{"formula": "TiTa2AgZnSn2Ge", "sg": "P4bm", "xc": "r2SCAN", "remark": "the magnetic order is undecided", "magnetization M [μB per atom]": 0.1}
{"formula": "BaTi3Ga5", "sg": "Pmma", "xc": "r2SCAN", "remark": "the magnetic order is undecided", "magnetization M [μB per atom]": 0.0}